First-principles data

Formula, System, Method, Remark, Thermodynamic threshold (T = 0 K) [eV]
electron-impact ion-pair formation from gas-phase Si(SiH₃)Cl₃ producing SiCl₃⁻ and SiH₃⁺, -, PBE0-D3(BJ)//ωB97X-D3(BJ), not checked against measurements, 8.63
gas-phase dissociative ionization e⁻ + InMe2(NC4H8) → InMe2 + NC4H8⁺ (rearranged) + 2 e⁻, ligand: pyrrolidino, B2GP-PLYP-D3(BJ)//ωB97X-D3(BJ), not checked against measurements, 7.88
dissociative ionization of gaseous NbCl₂ into NbCl + Cl⁺ + 2 e⁻ by electron impact, -, PBE0-D3(BJ)//ωB97X-D3(BJ), not checked against measurements, 17.93
electron-impact cracking of PH(CF₃) gas to PH⁺ + CF₃ + 2e⁻, -, PBE0-D3(BJ)//ωB97X-D3(BJ), not checked against measurements, 13.00
F⁻ + IF₂⁺ ion-pair channel of gas-phase IF₃ under electron impact, -, CCSD(T)//ωB97X-D3(BJ), not checked against measurements, 9.49
"dissociative attachment of a free electron to MoFCl₄ (gas phase, products MoCl₄⁻ and F)", -, PBE0-D3(BJ)//ωB97X-D3(BJ), not checked against measurements, 0.54
gas-phase dissociative ionization e⁻ + Zn(SMe)2 → Zn(SMe)⁺ + SMe + 2 e⁻, -, PBE0-D3(BJ)//ωB97X-D3(BJ), not checked against measurements, 10.99
gas-phase dissociative ionization e⁻ + SiCl3(NEt2) → SiCl3⁺ + NEt2 + 2 e⁻, -, B2GP-PLYP-D3(BJ)//ωB97X-D3(BJ), not checked against measurements, 12.01
the gas-phase ion-pair formation e⁻ + TaOBr2 → TaOBr⁺ + Br⁻ + e⁻, -, r2SCAN-D4//ωB97X-D3(BJ), not checked against measurements, 9.15
"dissociative electron ionisation of isolated TiCl₂(NH₂) (products: TiCl₂, NH₂⁺, 2 e⁻)", -, PBE0-D3(BJ)//ωB97X-D3(BJ), not checked against measurements, 14.89
gas-phase dissociative electron attachment e⁻ + SiCl3(OiPr) → SiCl3 + OiPr⁻, -, PBE0-D3(BJ)//ωB97X-D3(BJ), not checked against measurements, 3.19
electron-impact cracking of Hf(NCO)₃ gas to Hf(NCO)₂⁺ + NCO + 2e⁻, -, ωB97M-V//ωB97X-D3(BJ), not checked against measurements, 12.39
gas-phase dissociative ionization e⁻ + InMe2(SH) → InMe2⁺ + SH + 2 e⁻, -, PBE0-D3(BJ)//ωB97X-D3(BJ), not checked against measurements, 9.17
dissociative ionization of gaseous NbI₄ into NbI₃ + I⁺ + 2 e⁻ by electron impact, -, ωB97M-V//ωB97X-D3(BJ), "not checked against measurements; includes a large, rough spin-orbit shift", 12.91
the gas-phase dissociative electron attachment e⁻ + SnMe2(tBu) → SnMe2⁻ + tBu, -, B2GP-PLYP-D3(BJ)//ωB97X-D3(BJ), not checked against measurements, 0.57
the gas-phase dissociative ionization e⁻ + InH3(NCMe) → InH3 + MeCN⁺ + 2 e⁻, NCMe: acetonitrile, CCSD(T)//ωB97X-D3(BJ), not checked against measurements, 12.68
the gas-phase ion-pair formation e⁻ + WOF → WO⁺ + F⁻ + e⁻, -, PBE0-D3(BJ)//ωB97X-D3(BJ), not checked against measurements, 10.50
gas-phase electron-impact reaction e + Co(OAc) → Co + OAc⁺ + 2e with rearrangement of the cation, -, ωB97M-V//ωB97X-D3(BJ), not checked against measurements, 11.71
the gas-phase dissociative electron attachment e⁻ + InHEt2 → InHEt⁻ + C2H5, -, CCSD(T)//ωB97X-D3(BJ), not checked against measurements, 1.15
the gas-phase dissociative ionization e⁻ + SiCpMe → SiCp⁺ + CH3 + 2 e⁻, -, B2GP-PLYP-D3(BJ)//ωB97X-D3(BJ), not checked against measurements, 7.84
gas-phase dissociative electron attachment e⁻ + Sn(OH)(OiPr) → Sn(OiPr) + OH⁻, -, ωB97M-V//ωB97X-D3(BJ), not checked against measurements, 2.38
electron-impact cracking of SiCl(OH)₂ gas to SiCl(OH)⁺ + OH + 2e⁻, -, ωB97M-V//ωB97X-D3(BJ), not checked against measurements, 12.70
electron-impact cracking of C₂F₅ gas to CF₃⁺ + CF₂ + 2e⁻, parent molecule: pentafluoroethyl radical, ωB97M-V//ωB97X-D3(BJ), not checked against measurements, 11.29
dissociative electron capture by gaseous GeHI₂ to give GeHI + I⁻, -, PBE0-D3(BJ)//ωB97X-D3(BJ), not checked against measurements, -1.38
the gas-phase ion-pair formation e⁻ + CHFClI → CFClI⁺ + H⁻ + e⁻, -, CCSD(T)//ωB97X-D3(BJ), not checked against measurements, 11.23
Cl⁻ + TiClBr₂⁺ ion-pair channel of gas-phase TiCl₂Br₂ under electron impact, -, r2SCAN-D4//ωB97X-D3(BJ), not checked against measurements, 9.05
gas-phase dissociative ionization e⁻ + BH3(OMe2) → BH3 + Me2O⁺ + 2 e⁻, -, PBE0-D3(BJ)//ωB97X-D3(BJ), not checked against measurements, 10.40
gas-phase dissociative ionization e⁻ + MoO2(acac) → MoO2⁺ + acac + 2 e⁻, acac: acetylacetonato, PBE0-D3(BJ)//ωB97X-D3(BJ), not checked against measurements, 13.85
reaction PFCl₂(g) + e⁻ → PCl₂⁺(g) + F(g) + 2e⁻, -, CCSD(T)//ωB97X-D3(BJ), not checked against measurements, 13.58
Cl⁻ + WCl₄(AsH₃)⁺ ion-pair channel of gas-phase WCl₅(AsH₃) under electron impact, -, B2GP-PLYP-D3(BJ)//ωB97X-D3(BJ), not checked against measurements, 6.85
the gas-phase dissociative electron attachment e⁻ + Hf(OH)3 → Hf(OH)2⁻ + OH, -, r2SCAN-D4//ωB97X-D3(BJ), not checked against measurements, 5.37
reaction CFBrI(g) + e⁻ → CBrI⁺(g) + F(g) + 2e⁻, -, PBE0-D3(BJ)//ωB97X-D3(BJ), not checked against measurements, 12.70